Simulation summary

Formula	Symmetry	Method	Result
orthorhombic Pt$_3$Ge$_2$	Cmcm, no. 63	DFT-PBEsol	electronic density of states near the Fermi level (within about 0.2 eV) 0.399 states/eV per atom
orthorhombic W$_3$MoTe$_8$	Pmm2, no. 25	GLLB-SC	hole eff. mass (directional harmonic avg.) 0.498 m_0